Computed values

Crystal	Space group	Case	Functional	Remark	Result
alpha-quartz GeO₂	-	(Si_{Ge} + Y_{Ge}) complex, charge -1, C1 symmetry, local vibrational mode: the 3rd highest of 7, in a phonon gap	DFT (r2SCAN)	the structure may be metastable in r2SCAN	modal KE fraction (O neighbour, 1.65 Å from defect Si) 0.30; mode kinetic energy fraction on the defect Si 0.17; kinetic energy distribution (KED) fraction for the more strongly contributing of 2 O atoms located 1.64 Å from the defect Si 0.14; modal KE fraction (O neighbour, 1.58 Å from defect Si) 0.13; fraction of the mode's kinetic energy on an O atom 1.64 Å from the defect's Si (smaller fraction of 2 such atoms) 0.04; fractional contribution to the mode kinetic energy from a Ge atom in the neighbourhood of the defect 0.04
beta-Ga₂O₃ (010) (clean surface)	-	surface Ga atom (bonded to 3 O, and to Cl of the adsorbate; 0.1 Å above the adsorbate-free surface's top heavy atom; one of 2 alike) beside the adsorbed product of the step TiCl4 → TiCl3* + Cl*, adsorbate coverage of 0.73 per nm²	r²SCAN ΔSCF on r²SCAN+rVV10 geometries	its lab check passed, but had no case like this; the surface is metastable, as it has a lower form; the product may have lower forms	Ga 2p3/2 core-level shift with respect to the substrate line 0.08 eV; initial-state component of the Ga 2p3/2 binding energy shift with respect to the substrate line 0.18 eV; Ga 2p3/2 core-level shift from the substrate line (final-state part only) -0.10 eV
ordered Hf₀.₅Zr₀.₅O₂	Pc	(Si_{Hf} + W_{Hf}) complex, polar orthorhombic phase, Hf and Zr in alternate (001) planes, charge +1, spin 1/2, about C1 symmetry, nucleus: O with 1 W at 1.97 Å, 1 Hf at 2.18 Å and 1 Zr at 2.22 Å, 1.97 Å from the atom with the most spin	r²SCAN on HSE06 geometries	-	¹⁷O quadrupole coupling constant 3.11 MHz; local spin population from Voronoi analysis 0.059 electrons
dangling bond on a Si atom back-bonded to three Si atoms, with O added, near the interface between Si₂N₂O and Si(001)	-	1.0 Å from interface 2 on the Si side	DFT (r2SCAN)	one site in one model; the site was built around H, so may be tight; a lower structure may be missing; the passivant also bonds to other atoms; not checked against measurements	Eb(O) at constant q = -1 (vs. free O atom, Eb > 0 means bound) 7.02 eV; binding energy relative to an isolated O atom with the Fermi level at the Si valence band maximum (positive = bound) 6.35 eV; Eb vs. free O atom (EF at Si midgap, positive if bound) 6.73 eV; O detachment energy to a free atom (electron chemical potential at the Si conduction band bottom, positive if bound) 7.02 eV
*RhCl(PF₃)₂ → *Rh(PF₃)₂ + *Cl on Rh(211) predosed with aluminum to 5.6 atoms nm⁻²	-	surface cell area 1.78 nm²	optB88-vdW//rev-vdW-DF2	the same calculation in rev-vdW-DF2 missed its lab check on clean surfaces' barriers; the clean surface's value is doubtful	ΔEa,app (covered − clean), with gas-phase reference states 0.26 eV
a single Nb adatom at a close-packed step of Ag(100)	-	-	transition-state theory on r²SCAN+rVV10	this method missed its lab check on barriers; the adatom is metastable, as it's lower once it enters or rearranges the surface	single-path hop rate of a step-attached adatom along the step foot at 25 °C 4.5e+06 s⁻¹; single-path hop rate of a step-attached adatom along the step foot at 100 °C 6.4e+07 s⁻¹; single-path hop rate of a step-attached adatom along the step foot at 250 °C 1.3e+09 s⁻¹; single-path hop rate of a step-attached adatom along the step foot at 400 °C 7.2e+09 s⁻¹
the gas-phase dissociative ionization e⁻ + MoO2H(iPr-amd) → Mo(O)H(iPr-amd)⁺ + O + 2 e⁻	-	iPr-amd: N,N'-diisopropylacetamidinato	B2GP-PLYP-D3(BJ)//ωB97X-D3(BJ)	not checked against measurements	thermochemical reaction threshold ΔE(0 K) 12.95 eV
VC	Fm3̄m	under [111] uniaxial tensile stress	DFT-PBEsol	not checked against measurements; in r2SCAN an instability sets in before the peak	critical engineering strain εc at peak tensile stress 35 %
amorphous oxide of In and Zn in the atomic ratio 5:1	-	O atom (bonded to 4 In at 2.14 to 2.28 Å), quenched, defect-free, sample ID 4	DFT (r2SCAN)	such values missed their lab check; a learned potential made the glass; the sign means little, as η is near 1	¹⁷O quadrupole coupling constant (C_Q) -1.60 MHz; quadrupole asymmetry parameter η 0.96
F on O's site in amorphous InGaZnO4	-	at an O site originally bonded to Ga at 1.85 Å, Ga at 1.86 Å, Zn at 2.11 Å	DD-PBE0	a learned potential made the glass; not checked against measurements; one site in one model	Fermi level, counted upwards from the conduction band minimum, at which the ion takes two electrons and parts into a neutral O vacancy and a distant ion (charge +1) 0.12 eV
SiO₂(101) (α-cristobalite, 4.9 single silanols/nm²)	-	band of the O-H stretch of weakly hydrogen-bonded OH bonded to Si (the higher in wavenumber of 2 such; 2 modes per cell) at the reacting site before the step O-SiMe3* + WF6 → O-WF5* + SiMe3F (earlier: SiMe3(NMe2) binds at O-H and loses NMe2 as HNMe2), cell area 1.6 nm²	rev-vdW-DF2	-	average length of the stretching bonds 0.977 angstrom
CoSi₂	Fm3̄m	cleavage along a (111) plane doped with O at Si sites, fluorite (C1) structure, 2.05 O atoms/nm², i.e. 1 per 4 primitive cells of the cleavage plane, no net charge in the cell, fracture between atomic planes separated by 1.53 Å, both surfaces terminated by Si	r²SCAN+rVV10 on r²SCAN geometries	not checked against measurements; r2SCAN probably overstates the clean faces' magnetism	change in rigid work of separation per O atom relative to the pure crystal -1.63 eV; rigid-block cohesive strength estimated at the separation of maximum traction in r2SCAN 26.6 GPa; peak traction change Δσ_max/σ_max,0 relative to the pure crystal (estimated at the r²SCAN peak opening) -16.4 %
Mo	Im-3m	solute Pd on the (110) surface, unreconstructed, with the step along [1-11], on the vicinal (5 4 -1) surface with terraces 11.5 Å wide, one Pd per 8.1 Å of step, with Pd attached to the step as an adatom	DFT-PBEsol	-	height relative to the unrelaxed step edge -0.19 angstrom; lateral offset from the unrelaxed step edge toward the lower terrace 2.43 angstrom; d_min(Pd-Mo) 2.56 angstrom
process e⁻ + Fe(CO)(NO)₂ → Fe(NO)₂⁻ + CO (DEA, gas phase)	-	-	r²SCAN-D4//ωB97X-D3(BJ)	not checked against measurements	thermochemical reaction threshold ΔE(0 K) 0.04 eV
a free-standing (111) film of 6 cation layers cut from monoclinic (P21/c) HfO2	-	bare, doped with 2 La for Hf and 1 O vacancy per 49 Å² cell, dopants in the outermost cation layer	LDA on r²SCAN+rVV10 geometries	the same calculation in r2SCAN+rVV10 missed its lab check	dopant segregation energy (mid-film reference, negative when segregation is favored) -1.653 eV per La
GaAl7N8	Cm	Mn on Al's site, an ordered alloy, on the 4b site with 4 N neighbours at a mean 1.89 Å, with the pure elements as reservoirs	rev-vdW-DF2 with HSE06 band edges	not checked against measurements	midgap formation energy 3.59 eV; stable charge state q at midgap EF 0.00 e
Si(100)-(2×1), with one OH and one H on each dimer, and every OH on the same side of the row	-	C atom (in a molecule with no bond to the surface; bonded to 3 H and C) of intact adsorbed BuNH2, coverage 0.85 per nm²	HSE06 ΔSCF on r²SCAN+rVV10 geometries	not checked against measurements; the surface is metastable, as it has a lower form	core-level C 1s binding-energy shift (relative to C bonded to 3 H and C in gaseous BuNH2) -1.07 eV
amorphous oxide of In and Ga in the atomic ratio 1:2	-	In atom (neighbours O at 2.04, 2.04, 2.07 and 2.17 Å; nearest metal Ga at 3.10 Å; 4.2 Å from the defect) at an O vacancy holding one H (charge 0; as H on metal; the missing O was bonded to 1 In and 2 Ga; nearest metals Ga at 1.8 Å, In at 2.2 Å, Ga at 2.3 Å, Ga at 3.3 Å and Ga at 3.7 Å)	HSE06 on r²SCAN geometries	a learned potential made the glass; this form is never the stable one in HSE06	s-orbital spin population in the atom's PAW sphere 0.002 electrons; atomic p spin population (PAW sphere) 0.001 electrons; spin-up minus spin-down d occupation in the atom's PAW sphere 0.000 electrons
cation-codoped polar orthorhombic ZrO₂ containing Ga (3.12% of cation sites) and V (3.12% of cation sites)	-	fully relaxed, single Zr₃₀GaVO₆₄ SQS	r²SCAN+rVV10	-	average QTAIM atomic charge of Ga 2.01 e; average QTAIM atomic charge of Zr 2.69 e; average QTAIM atomic charge of V 2.36 e; average QTAIM atomic charge of O -1.33 e
GaSb	F4̄3m	Sb recoil, PKA coordinated by 4 Ga, 144-atom supercell, 0 K, recoil direction [0.32 -0.48 1], 26° from the direction to a bonded neighbor, impact parameter 1.2 Å with the Ga atom 2.4 Å ahead, single trajectory, PKA energy 11.9 eV	r²SCAN molecular dynamics	-	t(E_pot,max) 178.7 fs; displacement of the primary knock-on atom from its lattice site at maximum potential energy 2.50 angstrom; d_min(Ga–Ga) reached in the cell 2.56 angstrom; closest approach between any gallium atom and any antimony atom in the cell 2.01 angstrom; d_min(Sb–Sb) reached in the cell 2.71 angstrom
4H-SiC	-	(N_{C} + O_{C}) complex, 4H host, C1-symmetric defect of net charge -1	DFT (r2SCAN)	-	average O–Si bond length over 2 bonds to the defect O 1.654 angstrom; average N–Si bond length over 3 bonds to the defect N 1.770 angstrom; net integrated spin magnetization 0 μ_B
SiHCl₃(ad) → SiCl₃(ad) + H(ad) on Co/Si-terminated CoSi(100) precovered with CH₂CHCH₂ at 3.4 × 10¹⁴ cm⁻²	-	surface cell area 1.17 nm²	r²SCAN+rVV10//rev-vdW-DF2	the same calculation in rev-vdW-DF2 missed its lab check on clean surfaces' barriers; the layer rearranges into a higher form than its reference, and a lower one may exist; the slab's lower magnetic state isn't used; the clean surface's value is doubtful	ΔEa,app (covered − clean), with gas-phase reference states 0.35 eV
shorted metal-ferroelectric-metal structure of Pca2_1 HfO₂(001) with Mo(110) as top and bottom electrodes	-	8 cation planes thick, bcc Mo strained to fit the film, abrupt single-domain model, polarization counted from cubic fluorite, with 1/2 N added for each outermost cation at its top interface, polarized toward the top interface, at the interface that the polarization points away from	r²SCAN+rVV10	not checked against measurements	interfacial separation (outermost film cations to first electrode plane) 2.78 angstrom; rumpling of the electrode's first atomic plane 0.27 angstrom; σ_Bader (electrode half next to the interface) 3.03 e/nm²; ⟨q_Bader⟩ of the film's outermost O atoms -1.24 e; max. height of film O above the film's terminating cation layer 1.47 angstrom
added fluorine atom in amorphous Ta₅₀Si₂₀N₃₀	-	one amorphous cell, bottleneck saddle of the minimum-barrier percolation path, Ta 2.02 Å, Ta 2.27 Å, N 2.36 Å nearby, zero-point energy excluded	RPBE on rescaled r²SCAN geometries	not checked against measurements; a most stable site has a host atom moved to another place, and a lower one may have been missed; for H in metallic glasses such barriers are mostly above the measured ones; a learned potential made the glass	activation energy for diffusion Qd 2.34 eV
bare Ta(110)	-	N atom (in H3N2; bonded to H and N, and to 2 Ta of the surface) of the adsorbed product of the step N2H4 → NHNH2* + H* (N2H4 dissociates at a bond to H), coverage 0.81 per nm²	r²SCAN on r²SCAN+rVV10 geometries	the product may have lower forms	N Bader charge (ground state) -1.00 e; N Bader charge (core-hole state, incl. hole charge) -0.99 e; screening electrons gained by the adsorbate with the core hole (Bader count, which overstates charge transfer) 0.55
amorphous Si4O5N2	-	reaction Si-N + H2 → Si-H + H-N of one molecule with one Si-N bond, at one 1.8 Å bond picked for a low transition state, with the attacked Si bonded to 3 N and 1 O, and the leaving N to 3 Si at angles of 88° and 129° to the bond	PBE0-D3(BJ) on r²SCAN+rVV10 geometries	the same calculation in r2SCAN+rVV10 missed its lab check on reaction energies; a learned potential made the glass	product-state energy with the free molecule plus empty glass as the zero of energy (negative = more stable) -0.24 eV
monoclinic (P21/c) HfO2 with N on 3.12% of the anion sites and F on 3.12% of the anion sites	-	stress-free, Hf32O60N2F2 cell	HSE06 on r²SCAN+rVV10 geometries	not checked against measurements	theoretical band gap (counting any defect levels) 5.36 eV
Si₃N₄/GaN (polar faces)	-	Si atom (bonded to 2 N at 1.76 to 1.77 Å and 2 Si at 2.41 to 2.48 Å; 1.8 Å from the defect's centre; 4.5 Å into the amorphous Si3N4 from the interface at the Ga face (0001) of GaN) at an N vacancy (charge -1; 5.1 Å into the amorphous Si3N4 from the interface at the Ga face (0001) of GaN) in a stack	hybrid DFT (HSE06)	one small model of the interface; includes a wider rearrangement of the stack; atoms move off their sites; a lower structure may be missing	ground-state intrinsic atomic orbital charge q_IAO of Si 0.60 e
N₂O adsorbate on the (110) face of fluorinated rutile SnO₂, 4.7 terminal F/nm² and 4.7 bridging F/nm²	-	non-dissociative adsorption, θ = 0.78 nm⁻²	r²SCAN+rVV10	-	adsorbate net charge from Bader analysis 0.01 e; adsorption-induced change in vacuum level, ΔE_vac -0.09 eV
amorphous In-Ga-Zn-O (In:Ga:Zn = 1:1:4)	-	Zn atom (neighbours O at 1.93, 1.96 and 2.01 Å; H at 1.75 Å; nearest metal Ga at 2.94 Å; 1.75 Å from the defect) at an O vacancy holding one H (charge 0; as H on metal; the missing O was bonded to 1 Ga and 2 Zn; nearest metals Ga at 1.9 Å, Zn at 2.0 Å, Zn at 2.3 Å, In at 2.8 Å and Zn at 3.5 Å)	DFT (r2SCAN)	a learned potential made the glass; it may ionize in a larger cell; this form is never the stable one in HSE06	s-orbital spin population in the atom's PAW sphere 0.002 electrons; atomic p spin population (PAW sphere) 0.002 electrons; spin-up minus spin-down d occupation in the atom's PAW sphere 0.003 electrons
TiO2	I41/amd	anatase structure, in shear on (011) along [100], other stresses relaxed	DFT (r2SCAN)	-	frequency of the softest non-translational phonon mode in a small supercell under 14% shear strain (negative values denote imaginary modes) 2.71 THz
second intermediate in the H₃PO₄-assisted hydrolysis of the Si–N bond of Si(NHSiH₃)(NH₂)₂-NH₂ (silicon nitride cluster model) in aqueous solution	-	3 further explicit waters, etchant at 1 mol/L, associative path; at this point: adduct	ωB97M-V/SMD//B3LYP-D4	-	Wiberg index of the scissile Si–N bond to the leaving group 0.75; IAO charge q(N) of the leaving atom -1.01 e